Simulation summary

Formula; System; Theory; Remark; Result
baddeleyite-type HfO2; tin–carbon defect pair (Sn_Hf–C_O), charge -1, spin 1/2, on the O site with 4 Hf at a mean 2.20 Å, about C1 symmetry, nucleus: O with 3 Hf at 2.08 to 2.14 Å, 2.68 Å from the atom with the most spin; HSE; this charge is never the stable one; net p spin on the atom (in its PAW sphere) 0.034 electrons
formation of CoH(SiH2Cl)Cl(PF3)3 from CoH(PF3)3 and SiH2Cl2 by gas-phase oxidative addition; -; transition-state theory with Eckart tunneling on ωB97M-V//ωB97X-D3(BJ); "this method missed its lab check on rates; overstated, as the saddle lies below the reactants; may be far slower at low pressure"; "log10 of the reaction probability per collision (100 °C, high-pressure limit) -5.9; log10 of the reaction probability per collision (200 °C, high-pressure limit) -6.1; log10 of the reaction probability per collision (300 °C, high-pressure limit) -6.2; log10 of the reaction probability per collision (400 °C, high-pressure limit) -6.3"